Computed values

* CdMg₃O₄ in P4̄m2: DFT-r2SCAN energy of formation -2.45 eV per atom
* K4CdAsP in R3m: r²SCAN+D3(BJ) energy of formation -0.51 eV per atom